Formula  Space group  Case  Theory  Remark  Result
RbLiSnCl₆  P312, #149  2 GPa  DFT (r2SCAN)  -  lattice constant a 6.397 Å; lattice constant c 6.885 Å; density 2.884 g/cm³; mean distance to the nearest neighbour 2.521 Å; shortest distance from Sn to its first shell of neighbours 2.439 Å; longest distance from Sn to its first shell of neighbours 2.439 Å
Sn₃S₂Se₄  P3m1, #156  uniaxial [0001] strain of -1%  r2SCAN+D3(BJ)  -  energy relative to the unstrained cell 0.219 meV/atom; uniaxial stress, positive in tension -0.279 GPa
Pt3TeSSe4  P3m1  +2% biaxial strain in the (0001) plane, other dimensions held  MS0  -  density of states within about 0.2 eV of the Fermi level 0.205 states/eV per atom
MoPdGa  P6̄m2, #187  -  RPA@r2SCAN  -  formation energy -0.13 eV/atom
Zr2RuN3  P-3m1  -  DFT (r2SCAN)  -  density of states within about 0.2 eV of the Fermi level 0.351 states/eV per atom; Drude plasma energy (mean over directions) 4.784 eV; Drude plasma energy (in the basal plane) 4.610 eV; Drude plasma energy (along c) 5.114 eV; resistivity times mean free path, ρλ (mean over directions) 12.26 10⁻¹⁶ Ω m²; resistivity times mean free path, ρλ (in the basal plane) 13.32 10⁻¹⁶ Ω m²
Al₅P₂As₂Sb  R3m, #160  -  DFT (LDA)  -  volume 22.7 Å³/atom
Sc₂AlF₉  P3̄m1, #164  -0.8% (0001) biaxial strain  DFT-PBEsol  -  lowest optical phonon at the zone centre (negative if imaginary) 52.43 cm⁻¹; mean electronic relative permittivity 2.160; long-wavelength refractive index (mean over directions) 1.470; birefringence (extraordinary less ordinary index) 0.008
NbW₃  P4/mmm, #123  -  PET-OMAD-S (machine-learned potential)  -  volume 16.1 Å³/atom
Rb₂K₂BeAs₂  R3̄m, #166  -  DFT (LDA)  -  hole mass (harmonic mean over directions) 1.465 m_e
NbNi₂  Cmcm, #63  +1.6% (001) biaxial strain  DFT (r2SCAN)  -  density of states within about 0.2 eV of the Fermi level 0.681 states/eV per atom; energy relative to the unstrained cell 7.723 meV/atom; mean in-plane stress, positive in tension 5.320 GPa
antifluorite Rb2Te  Fm-3m  -  mBEEF  -  volume 52.8 Å³/atom
LiFePb2O6  R3  -  DFT (LDA)  -  volume 10.9 Å³/atom
Ga₃Al₂N₄P  R3m, #160  -  HISS  -  density of states within about 0.2 eV of the Fermi level 0.020 states/eV per atom
In₅P₄Sb  Cm, #8  -  HSEsol  -  electron effective mass 0.07 m_e
TaWMoRh  P4mm, #99  -  hybrid DFT (HSE06)  without LO-TO splitting  highest zone-center phonon 263 cm-1
Co₂Zn₂Si  P3̄m1, #164  in the Co₂Al₂Si lattice  HISS  -  calculated band gap 0.00 eV
Ti₄MoWC₄  Pm, #6  -  DFT (r2SCAN)  -  volume 11.6 Å³/atom
Mg₄AsSe₂Cl  I4/mmm, #139  -  PBEsol+D3  -  volume 20.3 Å³/atom
Ca₃SSe₂  Immm, #71  -  GW (G0W0 from r2SCAN)  -  calculated band gap 3.91 eV
AlB₂N₃  Cmc2₁, #36  12 GPa  DFT (r2SCAN)  -  lowest optical phonon at the zone centre (negative if imaginary) 215.8 cm⁻¹; mean lattice thermal conductivity at 300 K 142.3 W/(m K); mean lattice thermal conductivity at 300 K with a single isotope of each element 149.4 W/(m K)
Sr2CdSe2F2  P-4m2  -  PET-MAD-S 1.6 (machine-learned potential)  -  lowest optical phonon at the zone centre (negative if imaginary) 60.78 cm⁻¹
MnCo₂Ga₃  P4/mmm, #123  -  r2SCAN+rVV10  -  formation energy -0.21 eV/atom
SrMgAg  P4/nmm, #129  in the SrMgZn lattice  DFT-PBEsol  -  density of states within about 0.2 eV of the Fermi level 0.656 states/eV per atom; Drude plasma energy (mean over directions) 4.896 eV; Drude plasma energy (in the basal plane) 5.428 eV; Drude plasma energy (along c) 3.602 eV; resistivity times mean free path, ρλ (mean over directions) 13.60 10⁻¹⁶ Ω m²; resistivity times mean free path, ρλ (in the basal plane) 11.46 10⁻¹⁶ Ω m²
BiSeBr  P63mc  +0.75% biaxial strain in the (0001) plane  rVV10  -  volume 32.5 Å³/atom